Compound; Symmetry; System; Theory; Band gap calculated using HSE06 with 30% Hartree–Fock exchange [eV]
CuZnSn3P5; C2; share: 30; HSE06 with 30% exact exchange; 1.16